Calculated properties

Calculations on the second intermediate in the aqueous cleavage of the Zr-O bond of Zr(OH)3-OZr(OH)3 (a cluster model of ZrO2) by HF2⁻ (6 further explicit waters, etchant at 1 mol/L, a path on which the metal first binds the new group; at this point: with the bond whole and a new group other than water on the metal) with B3LYP-D4/C-PCM yield a Zr-O distance (bond to the leaving group) of 2.194 Å.